First-principles data

silver (I4/mmm) | PBE | lattice constant a 2.936 Å | lattice constant c 4.134 Å | density 10.06 g/cm³ | mean distance to the nearest neighbour 2.929 Å | mean distance from Ag to its 12 nearest neighbours 2.931 Å; vs observed: Ag (Fm-3m): density 10.5 g/cm³ (pure)
ordered Sn₀.₅Ge₁.₅SiN₄ (Pm) | HSE06@PBE | theoretical widest gap near the Fermi level 3.695 eV | theoretical gap between filled and empty levels 3.695 eV
NbWS₄ (niobium tungsten sulfide) (P-6m2), bismuth-for-sulfur substitution (next to 3 Nb), 1 out of 16 | MACE-MPA-0 (machine-learned potential) (remark: doubtful: it includes the strain energy of another functional's geometry) | substitution energy 1.34 eV
PdPtCl₄ (palladium platinum chloride) (Pc), atomically thin sheet, number of layers: 1 | HSE06@PBE | theoretical smallest direct gap 2.714 eV